At the G0W0@ωB97X-D3(BJ)//ωB97X-D3(BJ) level, gaseous BCl(OtBu) (name: (tert-butoxo)chloroboron) (remark: not checked against measurements) shows an electron binding energy of occupied level 19, numbered downward from the highest with degenerate levels taken together of 25.7 eV and an electron binding energy of occupied level 20, numbered downward from the highest with degenerate levels taken together of 32.1 eV.